Computed values

DFT-r2SCAN predicts that the (010) surface of MnAu3Al [#11] has a work function Φ of 4.76 eV.
r2SCAN+rVV10 gives Lu2TiO5 [Cmcm] a calculated lowest direct bandgap of 3.42 eV.
DFT-r2SCAN gives Zr6CoGa2 [#189] an Ep,mid/Ep,max of the three principal plasma energies of 0.42, a solar-weighted absorptance of a planar surface of 42 %, a T_vis (daylight, 10 nm thick film) of 23 %, a LSPR quality factor −ε′/ε″ (λ = 633 nm) of 0.00, a spectral reflectance at 633 nm of 52 % and a polarization-dependent reflectance difference (633 nm) of 4 points.
Boltzmann equation in r2SCAN+rVV10 predicts that ordered CdSnSb1.5P0.5 [#5] has a wave-like tunneling fraction of the lattice thermal conductivity at room temperature from the Boltzmann transport equation with r2SCAN of 1.38 % and a mean ratio of phonon line width to phonon frequency at room temperature (DFT-BTE, r2SCAN) of 1.64 %.
Boltzmann equation in r2SCAN+rVV10, with Mg's mass set to 200.6 gives Mg2HgSe3 [Cc] (temperature: 300, mass of: Mg, mass: 200.6) a κl,avg (300 K, BTE, r2SCAN, mass of one element modified) of 1.65 W/m-K, a phonon thermal conductivity κph in the highest-κ direction at room temperature, from the Boltzmann equation with r2SCAN and a modified mass for one element of 1.79 W/m-K, a smallest principal component of the lattice thermal conductivity tensor at room temperature from the Boltzmann transport equation with r²SCAN and a modified mass for one element of 1.52 W/m-K, a lattice thermal conductivity anisotropy κ_max/κ_min at room temperature with one element's mass changed (BTE, r2SCAN) of 1.18, a direction-averaged κL at room temperature without isotope scattering (r2SCAN phonon BTE, modified atomic mass for one element) of 1.68 W/m-K and a r²SCAN BTE mode-averaged phonon linewidth normalized by frequency at room temperature with mass substitution on one element of 2.01 %.
phonons alone in PBEsol, with the spins held in order, at 300 K gives Mn3Pt12Ga [#229] a phonon-limited electrical resistivity at room temperature of 12.42 μΩ-cm and a phonon-limited electron mean free path at room temperature of 8.8 nm.
Meep, on r2SCAN predicts that Pd4Au3Ga [#139] has a wire-grid PER at 365 nm of 21.2 dB and a wire grid polarizer transmission (365 nm) of 64 %.
r2SCAN, with independent particles predicts that Zr2O [#149] has an imaginary part of the film's refractive index at 365 nm of 2.45 and a Re(ñ) of the film at 365 nm of 2.41.
r2SCAN+rVV10 gives Na3AgO2 [#72] a density ρ of 4.06 g/cc, an energy relative to competing phases of -36 meV per atom and an atomisation energy per atom of 3.22 eV/atom.
DFT-r2SCAN predicts that the (331) surface of Mg3CdSe4 [P-43m] has a surface formation energy of 0.64 J m⁻².
phonons alone in PBEsol, at 300 K gives ScZr4N5 [#87] an electron mean free path at room temperature of 7.2 nm.
time-dependent r2SCAN predicts that Cu2InBS4 [#82] has a position of the main maximum of −Im(1/ε) in TD-DFT of 19.8 eV.
DFT-r2SCAN predicts that ordered Mg0.5Hg0.5Se [#31] has a largest eigenvalue of κ_lat (r2SCAN, phonon BTE, T = 300 K) of 1.17 W/m-K.
HSE06, with r2SCAN's spin-orbit correction gives spinel MgRh2O4 [Fd-3m] a calculated photodiode Eg of 3.11 eV.
DFT-r2SCAN gives gamma-MoNi3 a phonon-limited resistivity at room temperature along the most conductive direction (r2SCAN, with any spin-orbit correction) of 9.86 μΩ-cm.
DFT-r2SCAN gives YMgAg [#189] a ħω_p (r²SCAN) of 3.85 eV, an electrical resistivity of a square nanowire 8 nm wide at room temperature (r2SCAN) of 28.0 μΩ-cm, a ρph(77 K) from Ziman's formula with r2SCAN of 6.59 μΩ-cm, a Drude mean free time of electrons at room temperature from the r2SCAN functional of 9.7 fs, a r2SCAN phonon-limited TCR at room temperature of 0.350 % per K and a resistivity anisotropy ρ_max/ρ_min of 1.97.
r2SCAN, with independent particles predicts that FePt2 [I4/mmm] has an imaginary part of the film's refractive index at 193 nm of 1.59 and a Re(ñ) of the film at 193 nm of 1.41.
DFT-PBEsol gives Sc3Ti5N8 [R-3m] a K0 of 267 GPa.
DFT-r2SCAN predicts that NiSbO4 [#65] has a density ρ of 6.48 g/cc, an energy relative to competing phases of 79 meV per atom, an atomisation energy per atom of 4.38 eV/atom and a density of states at the Fermi energy of 0.23 per eV per atom.
r2SCAN+U gives In3VO6 [#206] (temperature: 300) a four-phonon scattering fraction for heat-carrying modes at room temperature from the Boltzmann transport equation with r2SCAN+U of 2.1 % and a phonon mean free path at 50% cumulative lattice thermal conductivity at room temperature (BTE, r2SCAN+U) of 4.7 nm.
DFT-r2SCAN predicts that NdGeSi [#74] has a width of the photon-energy range with indefinite permittivity of 0.00 eV, a CIELAB chroma of 4, a perceptual lightness L* of 81, an a* (CIE 1976 L*a*b*) of 1, a colour coordinate b* of 4 and a smallest eigenvalue of the plasma frequency tensor of 4.01 eV.
r2SCAN+rVV10 predicts that InSnSe [#166] has a formation energy per atom of -0.36 eV/atom.
rev-vdW-DF2 predicts that Ba3ZnGa [#63] has a density ρ of 4.79 g/cc, an energy relative to competing phases of -2 meV per atom and a density of states at the Fermi energy of 0.66 per eV per atom.
DFT-HSE06 gives Ag2BeSnSe4 [#121] a formation energy per atom of -0.44 eV/atom.
DFT-r2SCAN predicts that neodymium scandium oxide [#185] has a formation energy per atom of -3.72 eV/atom.
DFT-r2SCAN gives Ti4CO [#119] a net magnetization of 0.00 μB per atom.
DFT-r2SCAN gives Sr3Ir4Ga4 [I-43m] a formation energy per atom of -0.63 eV/atom.
DFT-PBEsol predicts that hexagonal molybdenum monophosphide has a line resistivity at 8 nm linewidth and 300 K (square cross-section) of 16.4 μΩ-cm.
the static χ⁽²⁾, static, by perturbation theory predicts that SmPO4 [P6222] has a largest static nonlinear optical coefficient d for parallel polarisations of 0.00 pm/V and a static powder d_eff of 0.00 pm/V.
HSE06+D3 gives InSe3 [#1] an a-axis lattice thermal conductivity at room temperature (BTE, HSE06) of 2.12 W/m-K, a HSE06 phonon thermal conductivity in the b direction at room temperature from Boltzmann transport theory of 0.60 W/m-K, a BTE-predicted c-direction phonon thermal conductivity κph at room temperature in HSE06 of 0.84 W/m-K, a relative contribution of four-phonon processes to the scattering of heat-carrying modes at room temperature, from the Boltzmann transport equation with HSE06 of 9.9 %, a maximum directional lattice thermal conductivity κ_lat at room temperature (BTE with HSE06 force constants) of 2.12 W/m-K and a mean free path above which phonons carry half of the heat at room temperature (Boltzmann transport, HSE06) of 12.0 nm.
DFT-r2SCAN predicts that the (100) surface of La4IrO7 [C2/m] has a work function Φ of 1.36 eV.
HSEsol gives In5SnSb3Te [P1] a volume per atom of 34.4 Å³ per atom.